We ran DFT-HSE06 on the (11-20) CoIr3 surface in P-6m2 (t_film = 4.0 Å) and found that its magnetization M is 0.86 μB per atom.
We ran HSE06+D3(BJ) on NbV3Se8 in Imm2 and found that its magnetization M is 0.33 μB per atom.
When the (101) FeV4Ge3 surface in I4/mcm (t_film = 8.5 Å) is calculated with BEEF-vdW, the magnetization M is 0.28 μB per atom.
When Fe5Sb4 in I4/m is calculated with DFT-PBEsol, the magnetization M is 0.83 μB per atom.
We ran DFT-r2SCAN on GaCuHfSc in F-43m (remark: doubtful) and found that its magnetization M is 0.22 μB per atom.
We ran DFT-r2SCAN on the (0001) In2Ti3 surface in R-3m (t_film = 9.8 Å) and found that its magnetization M is 0.55 μB per atom.
We ran rVV10 on SnVS4 in C2/m and found that its magnetization M is 0.12 μB per atom.
We ran DFT-HSE06 on the (100) sodium copper trifluoride surface in Pnma (t_film = 5.6 Å) (remark: doubtful: two programs disagree under PBEsol) and found that its magnetization M is 0.20 μB per atom.